At the MACE-MPA-0 (machine-learned potential) level, FeCo2Ni4 [R-3m] shows a wavenumber of the lowest-lying optical phonon at the Brillouin zone centre (negative if imaginary) of 63.00 cm-1.

According to MACE-MPA-0 (machine-learned potential), Ge5STe4 [Cm, No. 8] has a wavenumber of the lowest-lying optical phonon at the Brillouin zone centre (negative if imaginary) of 40.08 cm-1.

At the PET-OMat-S (machine-learned potential) level, Li4BaN2 [I41/amd, No. 141] shows a wavenumber of the lowest-lying optical phonon at the Brillouin zone centre (negative if imaginary) of 37.80 cm-1.

At the SevenNet-l3i5 (machine-learned potential) level, InAlO3 [R3c, No. 161] shows a wavenumber of the lowest-lying optical phonon at the Brillouin zone centre (negative if imaginary) of 145.2 cm-1.

According to PET-MAD-S 1.6+D3(BJ) (machine-learned potential), InSbSe3 [R3m] has a wavenumber of the lowest-lying optical phonon at the Brillouin zone centre (negative if imaginary) of 44.29 cm-1.

At the PET-OMAD-S (machine-learned potential) level, InGaAlN3 [P3m1, No. 156] shows a wavenumber of the lowest-lying optical phonon at the Brillouin zone centre (negative if imaginary) of 86.63 cm-1.

At the PET-OMat-S (machine-learned potential) level, NiCuAl2 [P4/mmm, No. 123] shows a wavenumber of the lowest-lying optical phonon at the Brillouin zone centre (negative if imaginary) of 145.2 cm-1.

At the LDA level, LiZrSiP [P4/nmm, No. 129] shows a wavenumber of the lowest-lying optical phonon at the Brillouin zone centre (negative if imaginary) of 128.1 cm-1.

At the PBE level, BiSb3Se3Te3 [Cm] shows a wavenumber of the lowest-lying optical phonon at the Brillouin zone centre (negative if imaginary) of 30.56 cm-1.

At the PBE level, MgBe3O4 [Cm] shows a wavenumber of the lowest-lying optical phonon at the Brillouin zone centre (negative if imaginary) of 210.9 cm-1 and an average high-frequency dielectric constant of 3.094.

At the MEAM (force field) level, MnFe5 [C2/m, No. 12] shows a wavenumber of the lowest-lying optical phonon at the Brillouin zone centre (negative if imaginary) of 120.5 cm-1.

According to PET-OMAD-S (machine-learned potential), HfTa2C3 [Immm, No. 71] has a wavenumber of the lowest-lying optical phonon at the Brillouin zone centre (negative if imaginary) of 119.9 cm-1.

At the PBE level, TiNbN2 [P-6m2, No. 187] shows a wavenumber of the lowest-lying optical phonon at the Brillouin zone centre (negative if imaginary) of 210.3 cm-1.

At the MACE-MPA-0 (machine-learned potential) level, InGa2Al2Sb5 [R3m, No. 160] shows a wavenumber of the lowest-lying optical phonon at the Brillouin zone centre (negative if imaginary) of 29.52 cm-1.

At the SevenNet-l3i5 (machine-learned potential) level, TiMoP2 [Imm2] shows a wavenumber of the lowest-lying optical phonon at the Brillouin zone centre (negative if imaginary) of 175.4 cm-1.

According to PET-MAD-S 1.6 (machine-learned potential), HfZrSi2 [Pmc21, No. 26] has a wavenumber of the lowest-lying optical phonon at the Brillouin zone centre (negative if imaginary) of 108.7 cm-1.

According to PET-OMAD-S+D3(BJ) (machine-learned potential), Cd3ZnSe4 [Cm, No. 8] has a wavenumber of the lowest-lying optical phonon at the Brillouin zone centre (negative if imaginary) of 30.08 cm-1.

At the PET-OMAD-S (machine-learned potential) level, TaNbC2 [P-6m2, No. 187] shows a wavenumber of the lowest-lying optical phonon at the Brillouin zone centre (negative if imaginary) of 146.5 cm-1.

At the PBEsol level, ZrPtSi2 [Pmn21, No. 31] shows a wavenumber of the lowest-lying optical phonon at the Brillouin zone centre (negative if imaginary) of 90.62 cm-1.

At the SevenNet-0 (machine-learned potential) level, Li5Al4 [P-3m1] shows a wavenumber of the lowest-lying optical phonon at the Brillouin zone centre (negative if imaginary) of 100.1 cm-1.

According to PBE, ScGaO3 [C2/m, No. 12] has a wavenumber of the lowest-lying optical phonon at the Brillouin zone centre (negative if imaginary) of 91.70 cm-1.

At the rev-vdW-DF2 level, carbon [Fmmm, No. 69] shows a wavenumber of the lowest-lying optical phonon at the Brillouin zone centre (negative if imaginary) of 842.4 cm-1.

At the SevenNet-l3i5 (machine-learned potential) level, NiZnGaBi [P3m1, No. 156] shows a wavenumber of the lowest-lying optical phonon at the Brillouin zone centre (negative if imaginary) of 86.60 cm-1.

According to SevenNet-0 (machine-learned potential), Zr4AlPb [P-6m2] has a wavenumber of the lowest-lying optical phonon at the Brillouin zone centre (negative if imaginary) of 34.45 cm-1.

According to PBEsol, KCuS2 [Cmcm, No. 63] has a wavenumber of the lowest-lying optical phonon at the Brillouin zone centre (negative if imaginary) of 19.17 cm-1.

According to PBEsol, VW3Ge2Si6 [C2/m, No. 12] has a wavenumber of the lowest-lying optical phonon at the Brillouin zone centre (negative if imaginary) of 98.80 cm-1.

At the PBEsol level, Cu2InAlO4 [R-3m] shows a wavenumber of the lowest-lying optical phonon at the Brillouin zone centre (negative if imaginary) of 48.58 cm-1.

At the PET-OMat-S (machine-learned potential) level, TiWGe2Si2 [F222, No. 22] shows a wavenumber of the lowest-lying optical phonon at the Brillouin zone centre (negative if imaginary) of 104.8 cm-1.

According to PET-OMat-S (machine-learned potential), PtNiCu2 [C2/m, No. 12] has a wavenumber of the lowest-lying optical phonon at the Brillouin zone centre (negative if imaginary) of 105.6 cm-1.

According to PBEsol, AuCuSn2 [P-3m1] has a wavenumber of the lowest-lying optical phonon at the Brillouin zone centre (negative if imaginary) of 84.29 cm-1.

At the PET-OMAD-S+D3(BJ) (machine-learned potential) level, Sn2SSe3 [P21/m, No. 11] (remark: doubtful: it relaxed to a cell whose proportions differ from the given one's by over 8%) shows a wavenumber of the lowest-lying optical phonon at the Brillouin zone centre (negative if imaginary) of 39.69 cm-1.

At the PET-OMat-S (machine-learned potential) level, PtNiSi [F-43m, No. 216] shows a wavenumber of the lowest-lying optical phonon at the Brillouin zone centre (negative if imaginary) of 196.9 cm-1.